DFT results

NiSi (space group Pnma), As-N pair (As on Si's site and N off-centre on a vacant Ni site), MnP type structure, 96-site supercell, 3.14 Å apart, on lattice sites 2.39 Å apart, sharing no host neighbours, N beside 3 Si and 1 Ni / r2SCAN meta-GGA / shortest N-Si distance 1.80 Å / displacement of N off the lattice site 1.02 Å